## Mo3Fe3GaGe (space group Pm)
PBE results
mass density: 8.897 g/cm³
average nearest-neighbor distance ⟨dNN⟩: 2.598 angstrom
lattice parameter a: 5.354 angstrom
lattice constant b: 4.398 angstrom
c-axis length: 5.417 angstrom
β (conventional cell): 119.0 °

## orthorhombic Zr3GeO8 (space group Pmmm, #47)
r2SCAN results
mass density: 5.429 g/cm³
average nearest-neighbor distance ⟨dNN⟩: 2.023 angstrom
lattice parameter a: 3.174 angstrom
lattice constant b: 6.714 angstrom
c-axis length: 6.807 angstrom
average distance from the Zr site to its 6 nearest neighbors: 2.088 angstrom

## CdHgZnSe3 (space group P3m1)
PBE results
mass density: 6.080 g/cm³
average nearest-neighbor distance ⟨dNN⟩: 2.592 angstrom
lattice parameter a: 4.283 angstrom
c-axis length: 10.58 angstrom
average distance from the Se site to its 4 nearest neighbors: 2.633 angstrom

## YSc2N3 (space group C2/c)
PBEsol results
mass density: 4.999 g/cm³
average nearest-neighbor distance ⟨dNN⟩: 2.250 angstrom
lattice parameter a: 5.643 angstrom
lattice constant b: 9.784 angstrom
c-axis length: 5.630 angstrom
β (conventional cell): 109.3 °

## trigonal InPN2 (space group P3m1, #156)
PBEsol results
mass density: 5.022 g/cm³
average nearest-neighbor distance ⟨dNN⟩: 1.803 angstrom
lattice parameter a: 2.979 angstrom
c-axis length: 7.478 angstrom
first-shell ⟨d⟩ at the P site: 1.547 angstrom

## tetragonal ZnSnO2 (space group P4mm, #99)
PBE+D3(BJ) results
mass density: 5.352 g/cm³
average nearest-neighbor distance ⟨dNN⟩: 2.076 angstrom
lattice parameter a: 3.888 angstrom
c-axis length: 4.436 angstrom
average distance from the Zn site to its 4 nearest neighbors: 2.021 angstrom

## face-centered cubic wolfram
PBE results
mass density: 18.60 g/cm³
average nearest-neighbor distance ⟨dNN⟩: 2.853 angstrom
lattice parameter a: 4.034 angstrom
average distance from the W site to its 12 nearest neighbors: 2.853 angstrom
experiment: W (cubic, Im-3m): density = 19.35 g/cm³ (293 K); W (γ (fcc, A1), Fm-3m): a = 4.13 Å (film, 298 K)

## Ca2LaTaO6 (space group Pmm2)
PBEsol results
mass density: 4.874 g/cm³
average nearest-neighbor distance ⟨dNN⟩: 2.046 angstrom
lattice parameter a: 3.891 angstrom
lattice constant b: 7.781 angstrom
c-axis length: 5.582 angstrom
average distance from the Ca site to its 6 nearest neighbors: 2.482 angstrom

## hexagonal NbWS4 (space group P-6m2, #187)
PBE+D3(BJ) results
mass density: 6.229 g/cm³
average nearest-neighbor distance ⟨dNN⟩: 2.435 angstrom
lattice parameter a: 3.225 angstrom
c-axis length: 11.99 angstrom
average distance from the W site to its 6 nearest neighbors: 2.421 angstrom

## trigonal Hg2Sb2Te5 (space group P-3m1, #164)
PBE+D3(BJ) results
mass density: 8.046 g/cm³
average nearest-neighbor distance ⟨dNN⟩: 3.017 angstrom
lattice parameter a: 4.302 angstrom
c-axis length: 16.52 angstrom
average distance from the Hg site to its 6 nearest neighbors: 3.025 angstrom

## rocksalt tin antimonide
PBEsol results
mass density: 7.091 g/cm³
average nearest-neighbor distance ⟨dNN⟩: 3.042 angstrom
lattice parameter a: 6.084 angstrom
average distance from the Sb site to its 6 nearest neighbors: 3.042 angstrom
experiment: density = 6.94 g/cm³ (B1), a = 6.142 Å (cubic B1)

## trigonal In2AlP3 (space group P3m1, #156)
PBEsol results
mass density: 4.090 g/cm³
average nearest-neighbor distance ⟨dNN⟩: 2.449 angstrom
lattice parameter a: 4.059 angstrom
c-axis length: 19.89 angstrom
average distance from the Al site to its 4 nearest neighbors: 2.421 angstrom